Calculated properties

At the TASK level, interstitial O near the a-Al2O3/a-SiO2 interface (4.7 Å deep in the a-Al2O3 layer measured from interface 1, with bonds to 2 Al and 1 O when charged +1, and to 3 Al when charged -2) (remark: one site in one model; one charge is only metastable; the glass itself may hold the carrier; includes a wider rearrangement of the stack; its depth differs with its charge; the same calculation in HSE06 missed its lab check) shows a (+1/0) charge transition level above the a-Al2O3 VBM of -0.70 eV.